Calculated properties

reaction SrCl<sub>2</sub>(g) → SrCl(g) + Cl(g) / PBE0-D3(BJ)//ωB97X-D3(BJ) (remark: not checked against measurements) / BDE at 0 K: 4.78 eV
gas-phase dissociation FeCpH(CO)2 → FeH(CO)2 + Cp / r²SCAN-D4//ωB97X-D3(BJ) (remark: not checked against measurements; the double hybrid and the other functionals disagree; a ground state's spin is unsure) / BDE at 0 K: 4.62 eV
gas-phase dissociation Si(SiMe3)Cl2 → Si(SiMe3)Cl + Cl / PBE0-D3(BJ)//ωB97X-D3(BJ) (remark: not checked against measurements) / BDE at 0 K: 3.92 eV
vapor-phase MgCl(NH<sub>2</sub>) splitting into neutral MgCl and NH<sub>2</sub> fragments / r²SCAN-D4//ωB97X-D3(BJ) (remark: not checked against measurements) / BDE at 0 K: 3.31 eV
the gas-phase dissociation CoO → Co + O / B2GP-PLYP-D3(BJ)//ωB97X-D3(BJ) (remark: not checked against measurements; spin-contaminated) / BDE at 0 K: 3.36 eV
the gas-phase dissociation GaCl(NH2)2 → Ga(NH2)2 + Cl / r²SCAN-D4//ωB97X-D3(BJ) (remark: not checked against measurements) / BDE at 0 K: 4.50 eV
the gas-phase dissociation AlOCl2 → AlCl2 + O / B2GP-PLYP-D3(BJ)//ωB97X-D3(BJ) (remark: not checked against measurements) / BDE at 0 K: 4.49 eV
gas-phase dissociation Ru(CO)2(CNMe) → Ru(CO)2 + CNMe, CNMe: methyl isocyanide / B2GP-PLYP-D3(BJ)//ωB97X-D3(BJ) (remark: not checked against measurements) / BDE at 0 K: 2.02 eV
gas-phase diatomic NiS dissociating to Ni + S / B2GP-PLYP-D3(BJ)//ωB97X-D3(BJ) (remark: not checked against measurements) / BDE at 0 K: 3.12 eV
reaction CClBr<sub>2</sub>(g) → CClBr(g) + Br(g) / PBE0-D3(BJ)//ωB97X-D3(BJ) (remark: not checked against measurements) / BDE at 0 K: 2.49 eV
the gas-phase dissociation Zr(MeCp)2(OMe) → Zr(MeCp)(OMe) + MeCp / r²SCAN-D4//ωB97X-D3(BJ) (remark: not checked against measurements) / BDE at 0 K: 4.16 eV
reaction PdF<sub>4</sub>(g) → PdF<sub>3</sub>(g) + F(g) / CCSD(T)//ωB97X-D3(BJ) (remark: not checked against measurements) / BDE at 0 K: 1.46 eV